Simulation summary

We ran HSE06 on r2SCAN geometries on the recoil ejection of Cl from the surface of H-passivated Si(111) (initially one H per top-layer Si) with HCl added at a coverage of 5.2 nm⁻² (1.15 nm² slab at 0 K, outermost Cl launched along the outward normal, 1 bond to substrate Si) (remark: the same calculation in r2SCAN missed its lab check on differences between elements' cohesive energies) and found that its frozen-geometry removal energy E_rem of neutral Cl is 4.47 eV.